Computed values

orthorhombic Ge2PdPt (space group Pmn2_1) / PET-MAD-S 1.6 (machine-learned potential) / mean atomic volume: 16.3 Å³ per atom
orthorhombic C2Ge3Si4Sn (space group Imm2) / LDA / average DOS within approximately ±0.4 eV of the Fermi level: 0.139 states/eV per atom